Simulation summary

Calculations on the reaction CH3N(C)CHC* → CH3NC* + CHC* on Ni(111) with optB88-vdW//rev-vdW-DF2 (remark: not checked against measurements) yield a reaction energy for separately adsorbed reactants and products of -0.01 eV.